Simulation summary

At the DD-PBE0 on HSE06 geometries level, Y on La's site in hexagonal La2O3 in P-3m1 (charge -1, spin 1/2, about Cs symmetry, nucleus: La with 7 O at 2.31 to 2.76 Å, 3.95 Å from the atom with the most spin, mean of 2 alike) (remark: hardly checked against measurements for such a metal; the defect's images may have set the spin's place; the orbital term is left out, and may be large; the isotropic part lacks core polarization) shows an A_iso(¹³⁹La) of 15.8 MHz and an anisotropic ¹³⁹La hyperfine coupling constant b (A∥ = a + 2b) of 0.32 MHz.